First-principles data

CoFe [R-3m], -1.5% axial strain in the [0001] direction | MEAM (force field) | energy relative to the unstrained cell: 4.791 meV/atom | uniaxial stress, positive in tension: -0.845 GPa